- triclinic Ga1 Lu5 S9 (P-1, #2): DFT (r2SCAN) elastic constant (C44) 31.9 GPa, elastic constant (C55) 30.3 GPa, elastic constant (C66) 44.0 GPa, elastic constant (C14) -1.5 GPa, elastic constant (C15) 3.2 GPa, elastic constant (C16) -1.0 GPa
- trigonal Ga1 La1 O6 Te1 (P-31c, #163): DFT (r2SCAN) elastic constant (C11) 263 GPa, elastic constant (C12) 124 GPa, elastic constant (C13) 94.2 GPa, elastic constant (C33) 189 GPa, elastic constant (C44) 60.6 GPa, elastic constant (C15) 27.4 GPa